First-principles data

| Crystal | System | Theory | Remark | Stable charge with the Fermi level at the VBM of amorphous InGaZnO4 [e] | Stable charge with the Fermi level at the CBM of amorphous InGaZnO4 [e] |
|---|---|---|---|---|---|
| Al_Ga defect near the interface between amorphous Al$_{2}$O$_{3}$ and the amorphous InGaZnO$_{4}$ beneath it | 2.2 Å into the amorphous InGaZnO4 from interface 1, at a site bonded to 5 O | r2SCAN meta-GGA | one site in one model; shallow levels aren't counted; includes a wider rearrangement of the stack | 2 | 0.00 |
| interstitial O near the interface of amorphous SiO2 on amorphous InGaZnO4 | 1.2 Å into the amorphous InGaZnO4 from interface 1, bonded to 1 In + 1 O at charge +2, bonded to 2 Ga + 1 In at charge -2 | r2SCAN meta-GGA | one site in one model; shallow levels aren't counted; includes a wider rearrangement of the stack; the defect moves or rebonds away from this site | 2 | -2 |
| Cu_Ga defect near the interface between amorphous HfO$_{2}$ and the amorphous InGaZnO$_{4}$ beneath it | 3.1 Å into the amorphous InGaZnO4 from interface 1 | r2SCAN meta-GGA | one site in one model; shallow levels aren't counted | 0.00 | -1 |